Cu2ZnSnSeS3 in Cm / hybrid DFT (HSE06) / net magnetization 0.00 μB per atom
Rb3CuO2 in P41212 / hybrid DFT (HSE06) / net magnetization 0.00 μB per atom
SiAsS in P-1 / r²SCAN+D4 / net magnetization 0.00 μB per atom
Cu2SiTe3 in Cc / HSEsol / net magnetization 0.00 μB per atom
AgGaGeS4 in I-4 / DFT (r2SCAN) / net magnetization 0.00 μB per atom
Ba2MoO4 in Immm / r²SCAN+U (remark: the magnetic order is undecided) / net magnetization 0.00 μB per atom
alpha-MnMoO4-type CrVO4 in C2/m / r²SCAN+U / net magnetization 0.00 μB per atom
Ho2C2Te in C2/c / hybrid DFT (HSE06) (remark: 4f moments left out) / net magnetization 0.00 μB per atom
TaMn2B4 in Immm / DFT (r2SCAN) / net magnetization 0.66 μB per atom
LiNb8O10 in I41/amd / DFT (r2SCAN) / net magnetization 0.00 μB per atom
TiNb4C4 in I4/m / OFR2 / net magnetization 0.00 μB per atom
Cu(NH3)Cl in I213 / r²SCAN+rVV10 / net magnetization 0.00 μB per atom
Sc7Ni2Te2 in Imm2 / DFT (r2SCAN) (remark: the magnetic order is undecided) / net magnetization 0.06 μB per atom
Na4Zn3S5 in C2 / DFT (r2SCAN) / net magnetization 0.00 μB per atom
BaPdAs in P-6m2 / DFT (r2SCAN) / net magnetization 0.00 μB per atom
Dy2Se3 in Pnma / HSE06+D3 (remark: 4f moments left out) / net magnetization 0.00 μB per atom